{"compound": "Ra2YbB2O6", "space_group": "C2/m", "method": "DFT (r2SCAN)", "average Ra Bader charge [e]": 1.62, "average Yb Bader charge [e]": 1.68, "average B Bader charge [e]": 2.38, "average O Bader charge [e]": -1.61}
{"compound": "Al2PdIrNi2Ti2", "space_group": "P-4m2", "method": "DFT (r2SCAN)", "average Ti Bader charge [e]": 1.49, "average Ni Bader charge [e]": -0.87, "average Ir Bader charge [e]": -2.77, "average Pd Bader charge [e]": -1.96, "average Al Bader charge [e]": 1.74}
{"compound": "MnSbSe2I", "space_group": "C2/m", "method": "r²SCAN+rVV10", "average Mn Bader charge [e]": 1.17, "average Sb Bader charge [e]": 1.02, "average Se Bader charge [e]": -0.81, "average I Bader charge [e]": -0.57}
{"compound": "H5O9AgS2", "space_group": "P21/c", "method": "r²SCAN+rVV10", "average Ag Bader charge [e]": 0.81, "average H Bader charge [e]": 0.68, "average S Bader charge [e]": 4.04, "average O Bader charge [e]": -1.37}